First-principles data

bare Ge(100) slab with p(2×2) dimer buckling, surface Ge atom (bonded to 3 Ge, and to N of the adsorbate; 0.4 Å below the adsorbate-free surface's top heavy atom) beside the adsorbed product of the step Ta(NMe2)5 → Ta(NMe2)4* + NMe2*, coverage 0.78 per nm²; r2SCAN+rVV10 (remark: the product may have lower forms); shortest Ge-Ge bond distance 2.49 angstrom; d_max(Ge–Ge) 2.54 angstrom; germanium–nitrogen bond distance to the adsorbate 1.90 angstrom